We ran G0W0@ωB97X-D3(BJ)//ωB97X-D3(BJ) on gaseous AuCl(PF3) (name: chloro(trifluorophosphine)gold) (remark: not checked against measurements) and found that its binding energy of occupied level 7 (counted from the highest, with levels of like energy grouped) is 17.2 eV, its binding energy of occupied level 8 (counted from the highest, with levels of like energy grouped) is 17.7 eV, its binding energy of occupied level 9 (counted from the highest, with levels of like energy grouped) is 18.8 eV, its binding energy of occupied level 10 (counted from the highest, with levels of like energy grouped) is 20.2 eV, its binding energy of occupied level 11 (counted from the highest, with levels of like energy grouped) is 20.9 eV and its binding energy of occupied level 12 (counted from the highest, with levels of like energy grouped) is 24.0 eV.
We ran G0W0@ωB97X-D3(BJ)//ωB97X-D3(BJ) on gaseous SiFClI2 (name: chlorofluorodiiodosilane) and found that its binding energy of occupied level 7 (counted from the highest, with levels of like energy grouped) is 13.4 eV, its binding energy of occupied level 8 (counted from the highest, with levels of like energy grouped) is 13.6 eV, its binding energy of occupied level 9 (counted from the highest, with levels of like energy grouped) is 16.0 eV, its binding energy of occupied level 10 (counted from the highest, with levels of like energy grouped) is 16.6 eV, its binding energy of occupied level 11 (counted from the highest, with levels of like energy grouped) is 16.7 eV and its binding energy of occupied level 12 (counted from the highest, with levels of like energy grouped) is 18.9 eV.
We ran G0W0@ωB97X-D3(BJ)//ωB97X-D3(BJ) on gaseous TiCp2Me2 (name: bis(cyclopentadienyl)dimethyltitanium) (remark: not checked against measurements) and found that its binding energy of occupied level 7 (counted from the highest, with levels of like energy grouped) is 13.4 eV, its binding energy of occupied level 8 (counted from the highest, with levels of like energy grouped) is 13.7 eV, its binding energy of occupied level 9 (counted from the highest, with levels of like energy grouped) is 13.8 eV, its binding energy of occupied level 10 (counted from the highest, with levels of like energy grouped) is 13.8 eV, its binding energy of occupied level 11 (counted from the highest, with levels of like energy grouped) is 17.6 eV and its binding energy of occupied level 12 (counted from the highest, with levels of like energy grouped) is 18.0 eV.
We ran G0W0@ωB97X-D3(BJ)//ωB97X-D3(BJ) on gaseous GeF4(thf) (name: tetrafluoro(tetrahydrofuran)germanium) and found that its binding energy of occupied level 7 (counted from the highest, with levels of like energy grouped) is 14.8 eV, its binding energy of occupied level 8 (counted from the highest, with levels of like energy grouped) is 15.3 eV, its binding energy of occupied level 9 (counted from the highest, with levels of like energy grouped) is 15.3 eV, its binding energy of occupied level 10 (counted from the highest, with levels of like energy grouped) is 15.6 eV, its binding energy of occupied level 11 (counted from the highest, with levels of like energy grouped) is 16.1 eV and its binding energy of occupied level 12 (counted from the highest, with levels of like energy grouped) is 16.2 eV.
We ran G0W0@ωB97X-D3(BJ)//ωB97X-D3(BJ) on gaseous TeCl (name: tellurium monochloride) (remark: not checked against measurements) and found that its binding energy of occupied level 7 (counted from the highest, with levels of like energy grouped) is 13.3 eV, its binding energy of occupied level 8 (counted from the highest, with levels of like energy grouped) is 19.0 eV, its binding energy of occupied level 9 (counted from the highest, with levels of like energy grouped) is 19.9 eV and its binding energy of occupied level 10 (counted from the highest, with levels of like energy grouped) is 25.6 eV.
We ran G0W0@ωB97X-D3(BJ)//ωB97X-D3(BJ) on gaseous B(SiH3)Cl2 (name: dichloro(silyl)borane) and found that its binding energy of occupied level 7 (counted from the highest, with levels of like energy grouped) is 17.0 eV and its binding energy of occupied level 8 (counted from the highest, with levels of like energy grouped) is 18.8 eV.
When gaseous RuF(NH2) (name: amidofluororuthenium) is calculated with G0W0@ωB97X-D3(BJ)//ωB97X-D3(BJ) (remark: not checked against measurements), the binding energy of occupied level 7 (counted from the highest, with levels of like energy grouped) is 11.9 eV, the binding energy of occupied level 8 (counted from the highest, with levels of like energy grouped) is 12.1 eV, the binding energy of occupied level 9 (counted from the highest, with levels of like energy grouped) is 12.7 eV, the binding energy of occupied level 10 (counted from the highest, with levels of like energy grouped) is 13.0 eV, the binding energy of occupied level 11 (counted from the highest, with levels of like energy grouped) is 13.1 eV and the binding energy of occupied level 12 (counted from the highest, with levels of like energy grouped) is 14.1 eV.
When gaseous SeO2Br (name: bromodioxoselenium) is calculated with G0W0@ωB97X-D3(BJ)//ωB97X-D3(BJ) (remark: not checked against measurements), the binding energy of occupied level 7 (counted from the highest, with levels of like energy grouped) is 12.6 eV, the binding energy of occupied level 8 (counted from the highest, with levels of like energy grouped) is 12.6 eV, the binding energy of occupied level 9 (counted from the highest, with levels of like energy grouped) is 13.0 eV, the binding energy of occupied level 10 (counted from the highest, with levels of like energy grouped) is 15.1 eV, the binding energy of occupied level 11 (counted from the highest, with levels of like energy grouped) is 15.4 eV and the binding energy of occupied level 12 (counted from the highest, with levels of like energy grouped) is 15.8 eV.
When gaseous La(OMe) (name: methoxolanthanum) is calculated with G0W0@ωB97X-D3(BJ)//ωB97X-D3(BJ) (remark: not checked against measurements), the binding energy of occupied level 7 (counted from the highest, with levels of like energy grouped) is 26.4 eV and the binding energy of occupied level 8 (counted from the highest, with levels of like energy grouped) is 30.6 eV.
When gaseous SiH3(NMe2) (name: (dimethylamino)silane) is calculated with G0W0@ωB97X-D3(BJ)//ωB97X-D3(BJ), the binding energy of occupied level 7 (counted from the highest, with levels of like energy grouped) is 15.6 eV, the binding energy of occupied level 8 (counted from the highest, with levels of like energy grouped) is 15.8 eV and the binding energy of occupied level 9 (counted from the highest, with levels of like energy grouped) is 18.0 eV.
When gaseous SiH3(SH) (name: (sulfanyl)silane) is calculated with G0W0@ωB97X-D3(BJ)//ωB97X-D3(BJ) (remark: not checked against measurements), the binding energy of occupied level 7 (counted from the highest, with levels of like energy grouped) is 23.1 eV.
When gaseous NbF5(OH2) (name: aquapentafluoroniobium) is calculated with G0W0@ωB97X-D3(BJ)//ωB97X-D3(BJ) (remark: not checked against measurements), the binding energy of occupied level 7 (counted from the highest, with levels of like energy grouped) is 16.9 eV, the binding energy of occupied level 8 (counted from the highest, with levels of like energy grouped) is 17.6 eV, the binding energy of occupied level 9 (counted from the highest, with levels of like energy grouped) is 18.4 eV, the binding energy of occupied level 10 (counted from the highest, with levels of like energy grouped) is 21.5 eV, the binding energy of occupied level 11 (counted from the highest, with levels of like energy grouped) is 34.9 eV and the binding energy of occupied level 12 (counted from the highest, with levels of like energy grouped) is 35.5 eV.
We ran G0W0@ωB97X-D3(BJ)//ωB97X-D3(BJ) on gaseous W(CO)3(N2) (name: tricarbonyl(dinitrogen)tungsten) (remark: not checked against measurements) and found that its binding energy of occupied level 7 (counted from the highest, with levels of like energy grouped) is 16.4 eV, its binding energy of occupied level 8 (counted from the highest, with levels of like energy grouped) is 17.0 eV, its binding energy of occupied level 9 (counted from the highest, with levels of like energy grouped) is 17.9 eV, its binding energy of occupied level 10 (counted from the highest, with levels of like energy grouped) is 18.3 eV, its binding energy of occupied level 11 (counted from the highest, with levels of like energy grouped) is 20.4 eV and its binding energy of occupied level 12 (counted from the highest, with levels of like energy grouped) is 33.5 eV.
We ran G0W0@ωB97X-D3(BJ)//ωB97X-D3(BJ) on gaseous BBr3(thf) (name: tribromo(tetrahydrofuran)boron) and found that its binding energy of occupied level 7 (counted from the highest, with levels of like energy grouped) is 13.1 eV, its binding energy of occupied level 8 (counted from the highest, with levels of like energy grouped) is 13.5 eV, its binding energy of occupied level 9 (counted from the highest, with levels of like energy grouped) is 13.8 eV, its binding energy of occupied level 10 (counted from the highest, with levels of like energy grouped) is 14.1 eV, its binding energy of occupied level 11 (counted from the highest, with levels of like energy grouped) is 14.4 eV and its binding energy of occupied level 12 (counted from the highest, with levels of like energy grouped) is 15.6 eV.
When gaseous La(vinyl)3 (name: trivinyllanthanum) is calculated with G0W0@ωB97X-D3(BJ)//ωB97X-D3(BJ) (remark: not checked against measurements), the binding energy of occupied level 7 (counted from the highest, with levels of like energy grouped) is 15.1 eV, the binding energy of occupied level 8 (counted from the highest, with levels of like energy grouped) is 15.4 eV, the binding energy of occupied level 9 (counted from the highest, with levels of like energy grouped) is 18.4 eV, the binding energy of occupied level 10 (counted from the highest, with levels of like energy grouped) is 23.0 eV, the binding energy of occupied level 11 (counted from the highest, with levels of like energy grouped) is 23.6 eV and the binding energy of occupied level 12 (counted from the highest, with levels of like energy grouped) is 25.4 eV.
We ran G0W0@ωB97X-D3(BJ)//ωB97X-D3(BJ) on gaseous ClF3 (name: chlorine trifluoride) and found that its binding energy of occupied level 7 (counted from the highest, with levels of like energy grouped) is 19.3 eV.
When gaseous Ta(NtBu)(NEtMe) (name: (tert-butylimido)(ethylmethylamido)tantalum) is calculated with G0W0@ωB97X-D3(BJ)//ωB97X-D3(BJ) (remark: not checked against measurements), the binding energy of occupied level 7 (counted from the highest, with levels of like energy grouped) is 12.8 eV, the binding energy of occupied level 8 (counted from the highest, with levels of like energy grouped) is 12.9 eV, the binding energy of occupied level 9 (counted from the highest, with levels of like energy grouped) is 13.3 eV, the binding energy of occupied level 10 (counted from the highest, with levels of like energy grouped) is 13.7 eV, the binding energy of occupied level 11 (counted from the highest, with levels of like energy grouped) is 14.3 eV and the binding energy of occupied level 12 (counted from the highest, with levels of like energy grouped) is 15.0 eV.
When gaseous Si(NMe2)2 (name: bis(dimethylamido)silicon) is calculated with G0W0@ωB97X-D3(BJ)//ωB97X-D3(BJ), the binding energy of occupied level 7 (counted from the highest, with levels of like energy grouped) is 14.9 eV, the binding energy of occupied level 8 (counted from the highest, with levels of like energy grouped) is 15.5 eV, the binding energy of occupied level 9 (counted from the highest, with levels of like energy grouped) is 15.6 eV, the binding energy of occupied level 10 (counted from the highest, with levels of like energy grouped) is 16.0 eV and the binding energy of occupied level 11 (counted from the highest, with levels of like energy grouped) is 17.2 eV.
When gaseous SeCl4 (name: selenium tetrachloride) is calculated with G0W0@ωB97X-D3(BJ)//ωB97X-D3(BJ), the binding energy of occupied level 7 (counted from the highest, with levels of like energy grouped) is 15.8 eV and the binding energy of occupied level 8 (counted from the highest, with levels of like energy grouped) is 16.6 eV.
When gaseous RhCl(CO) (name: carbonylchlororhodium) is calculated with G0W0@ωB97X-D3(BJ)//ωB97X-D3(BJ) (remark: not checked against measurements; a ground state's spin is unsure), the binding energy of occupied level 7 (counted from the highest, with levels of like energy grouped) is 11.7 eV, the binding energy of occupied level 8 (counted from the highest, with levels of like energy grouped) is 12.1 eV, the binding energy of occupied level 9 (counted from the highest, with levels of like energy grouped) is 12.3 eV, the binding energy of occupied level 10 (counted from the highest, with levels of like energy grouped) is 12.5 eV, the binding energy of occupied level 11 (counted from the highest, with levels of like energy grouped) is 17.1 eV and the binding energy of occupied level 12 (counted from the highest, with levels of like energy grouped) is 20.1 eV.
When gaseous Mo(NMe2)4 (name: tetrakis(dimethylamido)molybdenum) is calculated with G0W0@ωB97X-D3(BJ)//ωB97X-D3(BJ) (remark: not checked against measurements), the binding energy of occupied level 7 (counted from the highest, with levels of like energy grouped) is 12.7 eV, the binding energy of occupied level 8 (counted from the highest, with levels of like energy grouped) is 13.5 eV, the binding energy of occupied level 9 (counted from the highest, with levels of like energy grouped) is 14.6 eV, the binding energy of occupied level 10 (counted from the highest, with levels of like energy grouped) is 14.9 eV, the binding energy of occupied level 11 (counted from the highest, with levels of like energy grouped) is 15.0 eV and the binding energy of occupied level 12 (counted from the highest, with levels of like energy grouped) is 15.2 eV.
When gaseous Se(SiMe3)2 (name: bis(trimethylsilyl)selenium) is calculated with G0W0@ωB97X-D3(BJ)//ωB97X-D3(BJ), the binding energy of occupied level 7 (counted from the highest, with levels of like energy grouped) is 13.9 eV, the binding energy of occupied level 8 (counted from the highest, with levels of like energy grouped) is 14.4 eV, the binding energy of occupied level 9 (counted from the highest, with levels of like energy grouped) is 14.8 eV, the binding energy of occupied level 10 (counted from the highest, with levels of like energy grouped) is 15.3 eV and the binding energy of occupied level 11 (counted from the highest, with levels of like energy grouped) is 15.9 eV.
When gaseous Co(MeCp)H (name: hydrido(methylcyclopentadienyl)cobalt) is calculated with G0W0@ωB97X-D3(BJ)//ωB97X-D3(BJ) (remark: not checked against measurements), the binding energy of occupied level 7 (counted from the highest, with levels of like energy grouped) is 10.0 eV, the binding energy of occupied level 8 (counted from the highest, with levels of like energy grouped) is 11.6 eV, the binding energy of occupied level 9 (counted from the highest, with levels of like energy grouped) is 12.3 eV, the binding energy of occupied level 10 (counted from the highest, with levels of like energy grouped) is 12.3 eV, the binding energy of occupied level 11 (counted from the highest, with levels of like energy grouped) is 12.7 eV and the binding energy of occupied level 12 (counted from the highest, with levels of like energy grouped) is 12.7 eV.
We ran G0W0@ωB97X-D3(BJ)//ωB97X-D3(BJ) on gaseous BMe(OMe)2 (name: dimethoxy(methyl)borane) and found that its binding energy of occupied level 7 (counted from the highest, with levels of like energy grouped) is 15.0 eV, its binding energy of occupied level 8 (counted from the highest, with levels of like energy grouped) is 15.5 eV, its binding energy of occupied level 9 (counted from the highest, with levels of like energy grouped) is 16.0 eV, its binding energy of occupied level 10 (counted from the highest, with levels of like energy grouped) is 16.1 eV, its binding energy of occupied level 11 (counted from the highest, with levels of like energy grouped) is 16.9 eV and its binding energy of occupied level 12 (counted from the highest, with levels of like energy grouped) is 17.8 eV.
When gaseous C2F5Cl (name: chloropentafluoroethane) is calculated with G0W0@ωB97X-D3(BJ)//ωB97X-D3(BJ), the binding energy of occupied level 7 (counted from the highest, with levels of like energy grouped) is 17.8 eV and the binding energy of occupied level 8 (counted from the highest, with levels of like energy grouped) is 19.4 eV.